Computed values

polar o-ZrO2 with 6.25% of the cations replaced by Pb and 3.12% of the O sites left vacant as compensation, unstressed, disorder represented by a single Zr30Pb2O62 quasirandom cell | hybrid DFT (HSE06) (remark: not checked against measurements) | Hill bulk modulus, BH: 178 GPa | Hill average of the shear modulus, μH: 94 GPa
yttrium–germanium co-doped tetragonal Hf0.5Zr0.5O2 (P42/nmc), on 12.5% and 6.25% of cation sites respectively, with 3.12% of O sites vacant as compensation, unstressed, disorder represented by a single Hf13Zr13Y4Ge2O62 quasirandom cell | r2SCAN+rVV10 (remark: not checked against measurements; the tetragonal cell is distorted, and is tetragonal only on average) | Hill bulk modulus, BH: 189 GPa | Hill average of the shear modulus, μH: 58 GPa
polar orthorhombic (Pca2_1) Hf0.5Zr0.5O2, La on 6.25% of cation sites, compensating O vacancies on 1.56% of O sites, uncompensated O vacancies on 1.56% of O sites, unstressed, disorder represented by a single Hf15Zr15La2O62 quasirandom cell | hybrid DFT (HSE06) (remark: not checked against measurements) | Hill bulk modulus, BH: 194 GPa | Hill average of the shear modulus, μH: 100 GPa
polar orthorhombic (Pca21) HfO2 with Al on 6.25% of the cation sites, compensating vacancies on 1.56% of the O sites and uncompensated vacancies on 3.12% of the O sites, stress-free, one quasi-random Hf30Al2O61 cell | DFT (LDA) (remark: not checked against measurements) | Hill bulk modulus, BH: 226 GPa | Hill average of the shear modulus, μH: 104 GPa
Ce-substituted Pca2₁ HfO2, 9.38% of cation sites, unstressed, disorder represented by a single Hf29Ce3O64 quasirandom cell | DFT-PBEsol (remark: not checked against measurements) | Hill bulk modulus, BH: 216 GPa | Hill average of the shear modulus, μH: 105 GPa
polar o-ZrO2 with 12.5% of the cations replaced by Y and 3.12% of the O sites left vacant as compensation, unstressed, disorder represented by a single Zr28Y4O62 quasirandom cell | hybrid DFT (HSE06) (remark: not checked against measurements; a more distorted form of the stress-free polar phase is lower) | Hill bulk modulus, BH: 201 GPa | Hill average of the shear modulus, μH: 91 GPa
polar o-Hf0.75Zr0.25O2 with 12.5% of the cations replaced by La and 3.12% of the O sites left vacant as compensation, unstressed, disorder represented by a single Hf21Zr7La4O62 quasirandom cell | r2SCAN+rVV10 (remark: not checked against measurements; uncertain, as one strain is very soft) | Hill bulk modulus, BH: 202 GPa | Hill average of the shear modulus, μH: 80 GPa
Sb-doped m-Hf0.5Zr0.5O2 (P21/c), 18.8 cat% Sb, with 4.69% compensating O vacancies, unstressed, disorder represented by a single Hf13Zr13Sb6O61 quasirandom cell | r2SCAN+rVV10 (remark: not checked against measurements) | Hill bulk modulus, BH: 170 GPa | Hill average of the shear modulus, μH: 75 GPa